{"compound": "pristine copper (111) substrate", "system": "surface Cu atom (bonded to 9 Cu, and to Al of the adsorbate; level with the adsorbate-free surface's top heavy atom; one of 2 alike) beside intact adsorbed AlMe2Cl, adsorption density 1.14 nm⁻²", "method": "r²SCAN on r²SCAN+rVV10 geometries", "ground-state q_Bader(Cu) [e]": -0.16, "q_Bader(Cu) with the core hole (hole charge included) [e]": 0.35}